First-principles data

Q: What does MN15-L give for Ba1 Cd1 Sr2 Te4 [Cmmm, #65]?
A: The electron effective mass is 0.20 m_e.

Q: What does BEEF-vdW give for Al1 Ga2 Rh3 [P4/mmm, #123] (remark: without LO-TO splitting)?
A: The highest zone-center phonon is 335 cm-1.

Q: What does r²SCAN give for Li1 O6 Sc2 Ta1 [R3, #146] (+2.25% biaxial strain in the (0001) plane, other dimensions held)?
A: The energy relative to the unstrained cell is 12.52 meV/atom and the mean in-plane stress, positive in tension is 7.402 GPa.

Q: What does r²SCAN give for Ba1 Ca1 Ga1 Ir1 [R3m, #160]?
A: The volume is 32.7 Å³/atom.

Q: What does PET-MAD-S 1.6 (machine-learned potential) give for L12 TiAl3 [Pm-3m] (+4.5% shear strain between [110] and [001]) (remark: without LO-TO splitting)?
A: The highest zone-center phonon is 380 cm-1.

Task: estimate the PBEsol result for Cr1 Mg1 O6 Sr2 [I4/m, #87] (remark: without LO-TO splitting).
Answer: highest zone-center phonon 772 cm-1

Q: What does MEAM (force field) give for D022 VPt3 (remark: without LO-TO splitting)?
A: The highest zone-center phonon is 289 cm-1.

Q: What does rev-vdW-DF2 give for Co2GaGe [Fm-3m]?
A: The formation energy is -0.18 eV/atom.

Task: estimate the r²SCAN result for Bi1 Lu2 O8 Ta1 [C2, #5].
Answer: static dielectric constant 23.5

Q: What does r²SCAN give for Ca2OTe [I-42d]?
A: The lowest optical phonon at the zone centre (negative if imaginary) is 73.62 cm⁻¹.

Q: What does LDA give for Ag1 La1 O3 [Ama2, #40]?
A: The volume is 14.2 Å³/atom.

Q: What does r²SCAN give for Al4 O8 Ti1 [C2/m, #12]?
A: The lattice constant a is 11.72 Å, the lattice constant b is 2.935 Å, the lattice constant c is 9.248 Å, the density is 3.565 g/cm³, the mean distance to the nearest neighbour is 1.806 Å and the β of the conventional cell is 123.8 °.

Q: What does r2SCAN+rVV10 give for Au1 Br2 I2 K5 [Cm, #8]?
A: The electron effective mass is 0.89 m_e.

Q: What does r²SCAN give for In1 Mg9 Si2 [P4/mmm, #123]?
A: The volume is 20.0 Å³/atom.

Q: What does Hartree-Fock+SOC give for Cd1 Hg1 S4 Zn2 [P-42m, #111]?
A: The calculated smallest direct gap is 8.077 eV.

Task: estimate the r2SCAN-L result for Al2 Li1 Sc3 [P4/mmm, #123].
Answer: volume 19.6 Å³/atom